- Bi1 In2 Sb1 Te6 [Cm, no. 8], ultrathin sheet, 1 layer: r2SCAN+rVV10 (remark: doubtful) electron affinity 5.2 eV
- Cd1 Hg1 S1 Te1(11-20) [P3m1, no. 156], 4.4 Å film: r2SCAN+D3(BJ) electron affinity 3.6 eV
- Hf1 Se8 Sn3 [P-3m1, no. 164], ultrathin sheet, 1 layer: HSE06@PBE electron affinity 5.6 eV
- pyrite-type tin dioxide(001), 5.1 Å film: PBEsol electron affinity 6.2 eV [measured: SnO2 (P42/mnm): electron affinity = 4.45 eV]
- Mg1 O2 Zn1(11-20) [R3m, no. 160], 6.5 Å film: PBE electron affinity 3.5 eV
- Al5 In1 Sb6(10-10) [P31m, no. 157], 19.6 Å film: LDA electron affinity 4.1 eV
- aluminum nitride (AlN) [P-6m2, no. 187], ultrathin sheet, 2 layers: rVV10 (remark: doubtful) electron affinity 3.3 eV [measured: AlN (phase not stated): electron affinity = 1.9 eV (clean surface, approximate)]
- cubic aluminum phosphide(110), 9.7 Å film: LDA electron affinity 5.1 eV
- S1 Se1 Sn1 [P3m1, no. 156], ultrathin sheet, 2 layers: revTPSS electron affinity 5.5 eV
- Cd2SSe [R3m], (11-20) surface, 8.4 Å film: HSE06@PBE electron affinity 4.1 eV
- Bi1 Sb1 Se1 Te2 [Pm, no. 6], ultrathin sheet, 2 layers: r2SCAN+D3(BJ) (remark: doubtful) electron affinity 5.0 eV
- Pb2 Se1 Sn1 Te2(11-20) [P-3m1, no. 164], 8.9 Å film: r²SCAN electron affinity 3.7 eV
- Bi1 Sb3 Se1 Te5, ultrathin sheet: PBE electron affinity 4.3 eV
- Ge1 Se4 Sn1 [P2/m, no. 10], ultrathin sheet, 2 layers: LDA electron affinity 5.7 eV
- Al1 N3 Sc2(001) [I4/mmm, no. 139], 13.1 Å film: r2SCAN+rVV10 electron affinity 2.7 eV
- AuBr, sheet: LDA electron affinity 3.1 eV
- ZrNbBSi [R3m], (11-20) surface, 3.4 Å film: WC electron affinity 3.9 eV
- Ge2SeTe [Cm], (010) surface, 10.1 Å film: HSE06@PBE electron affinity 4.0 eV
- lithium hydroxide (LiOH) [P4/nmm, no. 129], ultrathin sheet, 1 layer: r2SCAN+D4 electron affinity 0.7 eV
- WZ indium arsenide(10-10), 14.9 Å film: PBE electron affinity 4.4 eV [measured: InAs (F-43m): electron affinity = 4.9 eV (300 K)]
- Al5 As4 P1(010) [Cm, no. 8], 6.0 Å film: PBEsol electron affinity 5.2 eV
- CuPt-ordered InGaP2(11-20), 4.0 Å film: HSE06@PBE electron affinity 3.4 eV
- Sn3S4Se2 [Cm], sheet, 1 layer: PBE+D3(BJ) (remark: doubtful) electron affinity 5.1 eV
- BAlAsSb [R3m], (11-20) surface, 3.9 Å film: PBE electron affinity 4.0 eV